First-principles data

compound	symmetry	system	method	remark	result	measured
S$_{4}$SnZr	#65	-	revTPSS	doubtful: it includes the strain energy of another functional's geometry	formation enthalpy -0.9 eV per atom	-
Sc2Se2Te	-	sheet, +0.75% biaxial strain in its plane	HSE03	-	calculated smallest direct gap 1.819 eV	-
Cd$_{3}$OSi	#221	-	SevenNet-l3i5 (machine-learned potential)	without LO-TO splitting	ω$_{max}$(Γ) 366 1/cm	-
C$_{2}$TiV	#166	+2% biaxial strain in the (11-20) plane, other dimensions held	PET-OMAD-S (machine-learned potential)	-	strain-induced change in total energy 13.13 meV per atom; mean in-plane stress σ$_{∥}$ (positive = tensile) 11.12 GPa	-
AlInP$_{3}$Y	#107	-	PET-OMAD-S (machine-learned potential)	without LO-TO splitting	ω$_{max}$(Γ) 319 1/cm	-
cubic GaN	-	-	HSE03	-	calculated band-gap energy 2.8 eV	band gap = 3.3 eV (zincblende, low temperature)
As$_{3}$Ga$_{5}$InP$_{3}$	#156	at 3 GPa	DFT (PBEsol)	-	direction-averaged hole mass m$_{h}$ (harmonic mean) 0.128 mₑ	-
INa	#225	at 0.5 GPa	GW (G0W0 from PBE)	-	calculated smallest direct gap 5.640 eV	INa (Fm-3m) at ambient pressure: band gap = 5.8 eV
wurtzite ZnO	P63mc	-1.6% uniaxial strain along [1-100]	DFT (PBE)	-	softest optical mode frequency at q = 0 (negative if unstable) 88.55 1/cm	-
CGe$_{4}$HfSi$_{4}$	#160	at 7.5 GPa	DFT (PBEsol)	-	mean atomic volume 17 Å³/atom	-
CsSrCl3	Cm	-1.5% uniaxial strain along [100]	PET-OMAD-S+D3(BJ) (machine-learned potential)	doubtful	mean atomic volume 34 Å³/atom	-
ordered CdS$_{0.5}$Se$_{0.5}$	#6	-	Stillinger-Weber (force field)	-	mean atomic volume 26 Å³/atom	-